DFT results

Compound; Symmetry; Case; observed; Theory; Remark; Result
chalcopyrite AgInSe2; I-42d; -; -; an optimally tuned hybrid (PBE-based, with a spin-orbit correction); -; computed excess of the least direct gap over the band gap, by the optimally tuned hybrid 0.00 eV
SnV₆O₁₂; R3̄, no. 148; -; -; r2SCAN; -; "shear modulus 66 GPa; Young's modulus 179 GPa"
YCuZn₄; P6̄m2, no. 187; -; -; PBEsol; -; energy of formation -0.3 eV per atom
CaPo; P6₃/mmc, no. 194; temperature: 300, mass of: Ca, mass: 87.6; -; Boltzmann equation in r2SCAN+rVV10, with Ca's mass set to 87.6; -; "mean lattice thermal conductivity at 300 K by the Boltzmann equation in r2SCAN, with one element's mass changed 3.19 W/(m K); lattice thermal conductivity in its best direction at 300 K by the Boltzmann equation in r2SCAN, with one element's mass changed 3.61 W/(m K); lattice thermal conductivity in its worst direction at 300 K by the Boltzmann equation in r2SCAN, with one element's mass changed 2.97 W/(m K); ratio of the best direction's lattice thermal conductivity to the worst's at 300 K by the Boltzmann equation in r2SCAN, with one element's mass changed 1.22; mean lattice thermal conductivity with one isotope of each element at 300 K by the Boltzmann equation in r2SCAN, with one element's mass changed 3.20 W/(m K); mean width of the phonons, as a share of their frequency, at 300 K by the Boltzmann equation in r2SCAN, with one element's mass changed 1.34 %"
AgBS₂; Ima2, no. 46; -; -; r2SCAN+rVV10; -; volume 17 Å³ per atom
BHS; Pnnm; -; -; HSE06+D3; -; volume 11 Å³ per atom
TiPdPb; P4̄m2, no. 115; -; -; Slack's formula on r2SCAN's elastic constants; -; lattice thermal conductivity at 300 K by Slack's formula 0.6 W/(m K)
Dy2MoO6; P2/c; -; -; r2SCAN; 4f moments left out; net moment 0.0 μB per atom
NaGaSnP₂; R3m, no. 160; -; -; HSE06; -; net moment 0.0 μB per atom
1T-ZrTe2; P-3m1; -; -; r2SCAN; -; volume 33 Å³ per atom
TaMo₃; Immm, no. 71; -; -; r2SCAN; -; energy of formation -0.1 eV per atom
CaThSe₂; R3̄m, no. 166; -; -; r2SCAN; -; bulk modulus 74 GPa
Ra₃SnS; Pnma, no. 62; -; -; r2SCAN; -; net moment 0.0 μB per atom
KBaHfNbO6; F-43m; -; -; r2SCAN; -; volume 14 Å³ per atom
RbMoBr₄; P2₁/c, no. 14; -; -; r2SCAN; -; volume 33 Å³ per atom
B4 ZnO; -; -; band gap = 3.37 eV (300 K); DD-r2SCANH with spin-orbit coupling; -; computed band gap 3.3 eV
Ag₂BeSiTe₄; I4̄, no. 82; -; -; r2SCAN+rVV10; -; computed least direct gap 1.40 eV
Na₄CaBi₂; P2₁/m, no. 11; -; -; HSE06+D3; -; volume 27 Å³ per atom
MgNi₂Al; Fm3̄m, no. 225; -; -; r2SCAN, quasi-harmonic to first order; -; "mean linear thermal expansion at 300 K by r2SCAN 13.2 10⁻⁶/K; mean linear thermal expansion from 300 to 1000 K by r2SCAN 14.4 10⁻⁶/K; mean Grüneisen parameter at 300 K by r2SCAN 1.76; thermal pressure coefficient at 300 K by r2SCAN 5.25 MPa/K"
Ti₇MnFe₁₆Si₈; I4mm, no. 107; -; -; r2SCAN+DMFT at 600 K with a fixed double counting, paramagnetic, with an assumed rate for phonons; -; "resistivity at 600 K by DMFT 1494 μΩ cm; paramagnet's Seebeck coefficient at 600 K by DMFT -56 μV/K"
RbCu6As2; I4/mmm; -; -; r2SCAN; -; volume 17 Å³ per atom
Cu2ZrO4; I41/a; -; -; r2SCAN+U; -; volume 10 Å³ per atom
α-Bi₂O₂(SeO₃); -; -; -; r2SCAN; -; electronic permittivity by r2SCAN 4.78
Na₂W₂O₇; Ima2, no. 46; -; -; r2SCAN; -; electronic permittivity by r2SCAN 4.26